Calculated properties

- Ni(100) with adsorbed OH and no other surface species or termination layer, coverage 1.04 × 10¹⁴ cm⁻², molecular state: rev-vdW-DF2 shortest bond from adsorbate O to surface Ni 2.10 Å